single Mo atom on free-standing graphene with a six-atom vacancy (one ring removed) whose 6 edge atoms are each terminated by one F, saddle-point geometry for through-sheet diffusion; r2SCAN+rVV10 (remark: the highest hop lies on one face, not in the crossing); d_⊥ from the sheet mid-plane 1.91 Å; net Bader charge of Mo 1.00 e; μ_Mo (Hirshfeld) 3.41 μB; M_tot 4 μB; nearest-neighbour Mo–C distance 2.04 Å; nearest-neighbour Mo–F distance 2.09 Å
tetragonal yttrium copper silicide (YCu2Si2) (I4/mmm, No. 139); r²SCAN (remark: not checked against measurements); a-axis ρ₀λ figure of merit in the constant-mean-free-path approximation 17.1 ×10⁻¹⁶ Ω m²; ρλ along the c axis at constant λ 14.1 ×10⁻¹⁶ Ω m²; directionally averaged resistivity–mean free path product, constant-λ approximation 16.0 ×10⁻¹⁶ Ω m²
the gas-phase ion-pair formation e⁻ + FeOCl → FeO⁺ + Cl⁻ + e⁻; r2SCAN-D4//ωB97X-D3(BJ) (remark: not checked against measurements; a ground state's spin is unsure); reaction threshold energy from thermochemistry at 0 K 9.16 eV
homoepitaxial Al adatom on Al(100); r2SCAN+rVV10 (remark: this method missed its lab check on barriers); E_a for hopping along the fast-diffusion direction 0.636 eV; exchange diffusion barrier with a surface atom 0.244 eV
Cl in place of O in the a-SiO2 stack between Mo(110) electrodes, with an added 1.8 O/nm², 2.0 Å from the terminating plane of the electrode at interface 1, local bonding 2 Mo + 1 Si, density per area 8.9×10¹³ cm⁻²; r²SCAN (remark: one site in one model; the defect moves or rebonds away from this site; includes another atom's leaving its site; includes a wider rearrangement of the stack; not checked against measurements); defect formation energy for electrons exchanged with the electrode Fermi level, with respect to Cl2 and O2 molecules 1.71 eV
SiMe3Cl adsorbed on Si0.5Ge0.5(100)-(2×1), with one Cl on each dimer atom, coverage 0.82 per nm², intact; r2SCAN+rVV10 (remark: not checked against measurements; one random arrangement of the alloy); binding energy to the surface (negative if bound) -0.31 eV
the aqueous half-reaction [Cu(C2H8N2)(H2O)3]²⁺ + e⁻ ⇌ [Cu(C2H8N2)(H2O)]⁺ + 2 H2O, ligand, in any protonation state: ethylenediamine; r2SCAN-D4/SMD//B3LYP-D4 with no outer waters and a literature proton hydration energy (remark: the same calculation in ωB97M-V/SMD missed its lab check; the method's mean absolute error on like measurements is 0.26 V); standard reduction potential vs. SHE -0.10 V
CHCHCHCHCH(ads) → CHCHCHCCH(ads) + H(ads) on NiSi(010) (Ni/Si termination, b < a < c); harmonic transition-state theory on optB88-vdW//rev-vdW-DF2 (remark: the same calculation in rev-vdW-DF2 missed its lab check on barriers); 300 °C reverse rate constant per site at unit coverages, log10(k/s⁻¹) 3.1
aqueous cleavage of the Si-O bond of SiF3-OB(OH)3⁻ (a cluster model of borosilicate glass) by F⁻, associative attack at 1 molar etchant, with 3 more water molecules included explicitly; r2SCAN-D4/SMD//B3LYP-D4 (remark: this method missed its lab check; the change with temperature is unreliable; continuum solvation is poor at so high a charge); decadic logarithm of the Eyring–Polanyi rate per bond in s⁻¹ at 80 °C with etchant at 1 mol dm⁻³ 6.0
decomposition of chemisorbed or physisorbed CHNH2 to surface-bound CHNH and H on N/Ti-terminated TiN(100); optB88-vdW//rev-vdW-DF2 (remark: the same calculation in rev-vdW-DF2 missed its lab check; the barrier may be too low, as DFT didn't follow the whole path); forward activation barrier from the adsorbed reactant 0.99 eV
alpha-tin monoxide (P4/nmm, No. 129), interstitial N atom (N_i); DD-RSH-CAM + a hydrogenic model with r2SCAN's band mass (remark: an unsure finite-size correction; a lower state may be missing; the host's gap may be too wide; this method missed its lab check); acceptor level (0/-1) above E_v 0.11 eV; acceptor level (0/-1) below E_c 0.39 eV
rhombohedral InGaZnO4 (R3m) with Ta substituting for 25% of the In (3.1×10²¹ dopants per cm³), gallium and zinc occupying different crystal layers, neutral dopant superlattice, r2SCAN cell parameters of the undoped host, SOC excluded; r²SCAN (remark: the same calculation in HSE06 missed its lab check; its carriers are neither clearly free nor bound); calculated doping-induced band gap change between the host-like band edges 0.003 eV
3-layer stack of GaSe in AbbA BaaB AbbA stacking, bottom-up stacking notation, uppercase anions; DFT-LDA (remark: not checked against measurements; the LDA lacks long-range dispersion); per-interface interlayer cohesive energy 8.81 meV/Å²
orthorhombic nickel palladium telluride (NiPdTe) (Pnma, No. 62), r²SCAN geometry, b < c < a setting; r2SCAN with spin–orbit coupling; Sharvin conductance per unit area through the (001) plane 0.401 ×10¹⁵ S/m²; Sharvin conductance per unit area through the (100) plane 0.375 ×10¹⁵ S/m²; Sharvin conductance per unit area through the (010) plane 0.550 ×10¹⁵ S/m²; Sharvin conductance per unit area through the (110) plane 0.511 ×10¹⁵ S/m²; Sharvin conductance per unit area through the (101) plane 0.388 ×10¹⁵ S/m²; Sharvin conductance per unit area through the (011) plane 0.505 ×10¹⁵ S/m²
cyclo[C(CH2CH3)CH2CH2CH2CH2] adsorbed on Rh(111); rev-vdW-DF2; adsorbate net charge from Bader charge analysis -0.01 e; ΔΦ_ads at an area of 1.01 nm² per adsorbate -1.02 eV; wavenumber of the stiffest harmonic adsorbate mode 3015 cm-1
Ca and Hf co-doped wurtzite AlN (16.7% and 16.7% of cation sites, respectively), (0001)-oriented film at +3% biaxial strain, single Al32Ca8Hf8N48 special quasirandom structure; DFT-LDA (remark: the same calculation in r2SCAN+rVV10 missed its lab check); high-frequency relative permittivity ε_∞ perpendicular to c 5.43; ε_∞ parallel to c 5.71
antipolar orthorhombic (Pbca) Hf0.5Zr0.5O2 with B on 12.5% of the cation sites and compensating vacancies on 3.12% of the O sites, stress-free, one quasi-random Hf14Zr14B4O62 cell; r2SCAN+rVV10 (remark: not checked against measurements); pseudocubic lattice parameter, shortest axis 5.021 Å; intermediate axis length of the pseudocubic unit cell 5.085 Å; length of the longest pseudocubic cell edge 5.203 Å
amorphous In-Ga-O with In:Ga = 1:1, 36 Ga atoms, pristine, quenched model 1; LAK on r2SCAN geometries (remark: such values missed their lab check; a learned potential made the glass); mean absolute ⁷¹Ga quadrupolar coupling constant C_Q over all sites 16.4 MHz; average absolute ⁷¹Ga NQCC (C_Q) across the 21 sites bonded to 4 O atoms 17.5 MHz; average absolute ⁷¹Ga NQCC (C_Q) across the 13 sites bonded to 5 O atoms 14.2 MHz
reaction SiBr2CH3* → CH3* + SiBr2* on Si/Ti-terminated C54-TiSi2(131) (axes a < b < c); harmonic transition-state theory on RPBE//rev-vdW-DF2 (remark: only an estimate, as no saddle converged; a reactant or product has no intact minimum); log10 k_f(200 °C) in s⁻¹ -1.2; log10 k_f(300 °C) in s⁻¹ 1.3; log10 k_f(400 °C) in s⁻¹ 3.1
oxygen vacancy in a metal-insulator-metal structure with amorphous Al2O3 and Pt(111) electrodes, site in the amorphous Al2O3 film with 3 Al bonds, 9.0 Å from the electrode's outermost plane at interface 2, 9.9×10¹³ cm⁻²; r²SCAN (remark: one site in one model); number of electrons transferred from the defect to the electrode (Bader) 1.36; shortest cross-vacancy Al-Al distance 3.24 Å
splitting of adsorbed Ta(NH2)Br2 into adsorbed Ta(NH)Br2 and one hydrogen adatom on the nitrogen-terminated (10-11) plane of epsilon-phase TaN; optB88-vdW//rev-vdW-DF2 (remark: the same calculation in rev-vdW-DF2 missed its lab check); forward activation barrier from the adsorbed reactant 0.94 eV
P63mc 4H-SiC with 2.08% Al occupancy of the C sublattice (1.0×10²¹ cm⁻³), uncharged dopants in a regular array, each on a hexagonal site next to 4 silicon atoms, r2SCAN lattice as before doping, 3m symmetry at the dopant, SOC ignored; HSE06 on r2SCAN geometries (remark: not checked against measurements; another form is close in energy, and other methods may prefer it); doping-induced energy shift of the lowest sublevel of the split minority-spin conduction band minimum -0.111 eV; minority-spin spectral weight of the lowest CBM sublevel 28 %; doping-induced conduction-band-edge shift ΔE_c for the second-lowest split component (minority spin) 0.039 eV; spectral weight of the second-lowest CBM-derived level (minority spin) 66 %
bare Ru(0001) surface, reaction RuCpEt(CO)2 → Ru(C5H5)Et(CO)* + CO* (RuCpEt(CO)2 = dicarbonyl(cyclopentadienyl)(ethyl)ruthenium), 1.01 nm² supercell, gas pressure 10 Pa; transition-state theory on optB88-vdW//r2SCAN+rVV10 (remark: r2SCAN+rVV10 missed its lab check on sticking probabilities); log10 of the net rate per site in s⁻¹ at 150 °C, ignoring competing reactions 4.2; log10 of the net rate per site in s⁻¹ at 250 °C, ignoring competing reactions 4.2; log10 of the net rate per site in s⁻¹ at 350 °C, ignoring competing reactions 4.1; log10 of the net rate per site in s⁻¹ at 450 °C, ignoring competing reactions 4.1
amorphous SiO2 with 4.1 OH per nm², carrying the product of O-H* + Ru(dmpd)2 → O-Ru(dmpd)* + Hdmpd, H2 adsorbed, 1.45 nm² supercell, gas pressure 10 Pa; transition-state theory on optB88-vdW//r2SCAN+rVV10 (remark: not checked against measurements; one patch of a glass that a learned potential made; the precursor's own reaction is doubtful; the slab has a lower form); log10 of the fractional coverage of physisorbed or chemisorbed intact molecules in equilibrium with the gas at 250 °C, not counting reactions -6.5